{"formula": "gaseous Fe(CO)4(NCMe)", "case": "name: (acetonitrile)tetracarbonyliron", "xc": "ωB97M-V//ωB97X-D3(BJ)", "Fe 3d contribution to the orbital occupied by the extra electron in the fragmented anion [%]": 51, "C 2p contribution to the orbital occupied by the extra electron in the fragmented anion [%]": 26, "O 2p contribution to the orbital occupied by the extra electron in the fragmented anion [%]": 16, "RMS radius of the excess-electron orbital in the fragmented anion [Å]": 1.6}
{"formula": "gaseous Fe(CO)4(SMe2)", "case": "name: tetracarbonyl(dimethyl sulfide)iron", "xc": "ωB97M-V//ωB97X-D3(BJ)", "Fe 3d contribution to the orbital occupied by the extra electron in the fragmented anion [%]": 51, "C 2p contribution to the orbital occupied by the extra electron in the fragmented anion [%]": 26, "O 2p contribution to the orbital occupied by the extra electron in the fragmented anion [%]": 16, "RMS radius of the excess-electron orbital in the fragmented anion [Å]": 1.6}